Calculated properties

When a neutral vacancy on the Se sublattice (V_Se) (site 1 of 9) in HfPt₄Se₉Te (P3m1, No. 156) (45 atoms/cell) is calculated with r2SCAN+D3(BJ), the average nearest-neighbor outward relaxation at the defect site is -0.004 angstrom and the max. displacement of host atoms is 0.131 angstrom. When a neutral Ni vacancy (site 4 of 4) in Mn2PtNi9 (Cmmm) (24-atom cell) is calculated with PBEsol, the average nearest-neighbor outward relaxation at the defect site is -0.017 angstrom and the max. displacement of host atoms is 0.097 angstrom. We ran r2SCAN on a neutral P vacancy (site 4 of 5) in TaNb3P4 (P1) (32-atom cell) and found that its average nearest-neighbor outward relaxation at the defect site is 0.021 angstrom and its max. displacement of host atoms is 0.062 angstrom. When a neutral vacancy on the Zn sublattice (V_Zn) (site 1 of 3) in MgZnO₂ (Pmm2, No. 25) (32 atoms/cell) is calculated with r2SCAN, the average nearest-neighbor outward relaxation at the defect site is 0.212 angstrom and the max. displacement of host atoms is 0.237 angstrom. When a neutral Au antisite on the Pd site (Au_Pd) (site 2 of 4) in CrPd₉Au₂ (P4/mmm, No. 123) (24 atoms/cell) is calculated with PBEsol (remark: not the ground state), the average nearest-neighbor outward relaxation at the defect site is 0.013 angstrom and the max. displacement of host atoms is 0.024 angstrom. We ran PBEsol on a neutral vacancy on the Cd sublattice (V_Cd) (6-fold site) in CdZnSiO₄ (Cm, No. 8) (28 atoms/cell) and found that its average nearest-neighbor outward relaxation at the defect site is 0.052 angstrom and its max. displacement of host atoms is 1.308 angstrom. We ran r2SCAN on a neutral Ca antisite on the Ni site (Ca_Ni) (site 2 of 4) in Ca₃YNi₈ (Cm, No. 8) (36 atoms/cell) and found that its average nearest-neighbor outward relaxation at the defect site is 0.132 angstrom and its max. displacement of host atoms is 0.139 angstrom. We ran r2SCAN on a neutral Ge vacancy in SrMoGeO5 (C2/c) (32-atom cell) and found that its average nearest-neighbor outward relaxation at the defect site is 0.201 angstrom and its max. displacement of host atoms is 0.253 angstrom. We ran r2SCAN on a neutral vacancy on the Sn sublattice (V_Sn) (site 3 of 4) in AuCu₇Sn₈ (P3̄m1, No. 164) (48 atoms/cell) and found that its average nearest-neighbor outward relaxation at the defect site is 0.026 angstrom and its max. displacement of host atoms is 0.081 angstrom. When a neutral vacancy on the P sublattice (V_P) in CoP₂O₇ (C2, No. 5) (30 atoms/cell) is calculated with r2SCAN, the average nearest-neighbor outward relaxation at the defect site is 0.369 angstrom and the max. displacement of host atoms is 0.625 angstrom. When a neutral Ir antisite on the Al site (Ir_Al) (8-fold site) in Ru₂IrNiAl₄ (R3̄m, No. 166) (32 atoms/cell) is calculated with r2SCAN, the average nearest-neighbor outward relaxation at the defect site is 0.032 angstrom and the max. displacement of host atoms is 0.066 angstrom. When a neutral Ag vacancy (next to 2 Ag, 6 Ca and 1 Sr) in SrCaAg2 (Pmma) (32-atom cell) is calculated with r2SCAN, the average nearest-neighbor outward relaxation at the defect site is 0.014 angstrom and the max. displacement of host atoms is 0.078 angstrom. When a neutral As vacancy (site 3 of 3) in Al7P3As3Sb (Imm2) (28-atom cell) is calculated with r2SCAN, the average nearest-neighbor outward relaxation at the defect site is -0.159 angstrom and the max. displacement of host atoms is 0.839 angstrom. When a neutral vacancy on the U sublattice (V_U) in fluorite uranous oxide (24 atoms/cell) is calculated with PBEsol, the average nearest-neighbor outward relaxation at the defect site is 0.234 angstrom and the max. displacement of host atoms is 0.234 angstrom. When a neutral Al antisite on the Hf site (Al_Hf) in Al₄HfZr₂C₆ (R3̄m, No. 166) (52 atoms/cell) is calculated with r2SCAN, the average nearest-neighbor outward relaxation at the defect site is -0.009 angstrom and the max. displacement of host atoms is 0.034 angstrom. We ran r2SCAN on a neutral Rh antisite on the In site (Rh_In) in Rh₂PtIn (P4/mmm, No. 123) (32 atoms/cell) and found that its average nearest-neighbor outward relaxation at the defect site is -0.058 angstrom and its max. displacement of host atoms is 0.082 angstrom. We ran r2SCAN on a neutral vacancy on the Te sublattice (V_Te) (site 2 of 3) in MgCd₃SeTe₃ (R3m, No. 160) (32 atoms/cell) and found that its average nearest-neighbor outward relaxation at the defect site is -0.176 angstrom and its max. displacement of host atoms is 1.197 angstrom. We ran r2SCAN on a neutral Ga vacancy (next to 3 P) in Ga4NP2Sb (P3m1) (32-atom cell) (remark: doubtful: the result may have an error that comes from the set-up or the analysis) and found that its average nearest-neighbor outward relaxation at the defect site is 0.010 angstrom. We ran PBEsol on a neutral vacancy on the Li sublattice (V_Li) in Li₂UN₂ (P3̄m1, No. 164) (30 atoms/cell) and found that its average nearest-neighbor outward relaxation at the defect site is -0.072 angstrom and its max. displacement of host atoms is 0.357 angstrom. We ran r2SCAN on a neutral vacancy on the Ni sublattice (V_Ni) (site 1 of 2) in Fr₂Ni₃S₄ (Fmmm, No. 69) (36 atoms/cell) and found that its average nearest-neighbor outward relaxation at the defect site is 0.127 angstrom and its max. displacement of host atoms is 0.160 angstrom. When a neutral vacancy on the Pd sublattice (V_Pd) in Ba₈Pd₃P (R3̄m, No. 166) (24 atoms/cell) is calculated with r2SCAN, the average nearest-neighbor outward relaxation at the defect site is 0.105 angstrom and the max. displacement of host atoms is 0.108 angstrom. We ran r2SCAN on a neutral vacancy on the Ca sublattice (V_Ca) (site 2 of 4) in Ca₇Sn₂GeN₂ (Cmmm, No. 65) (24 atoms/cell) and found that its average nearest-neighbor outward relaxation at the defect site is 0.217 angstrom and its max. displacement of host atoms is 0.263 angstrom. We ran r2SCAN on a neutral Ir antisite on the Zn site (Ir_Zn) (next to 4 Ir and 6 Zn) in SrIr₅Zn₇ (C2, No. 5) (26 atoms/cell) and found that its average nearest-neighbor outward relaxation at the defect site is -0.026 angstrom and its max. displacement of host atoms is 0.131 angstrom. When a neutral vacancy on the Ga sublattice (V_Ga) (site 1 of 3) in InGa₅AsSb₅ (P2, No. 3) (24 atoms/cell) is calculated with r2SCAN, the average nearest-neighbor outward relaxation at the defect site is -0.195 angstrom and the max. displacement of host atoms is 0.391 angstrom.